Calculated properties

Calculations on the aqueous cleavage of the Si-O bond of SiF-O at a corner of the cage Si4O6, whose other corners bear H (a cluster model of SiO2) by F⁻ (3 extra explicit H2O, [etchant] = 1 M, associative pathway) with r2SCAN-D4/SMD//B3LYP-D4 (remark: this method missed its lab check) yield an overall free-energy barrier ΔG‡ (25 °C, largest climb from the reactants or any earlier minimum) of 32.8 kJ/mol and a common logarithm of the transition-state theory (TST) rate per bond per second in 1 molar etchant at 25 °C of 7.1.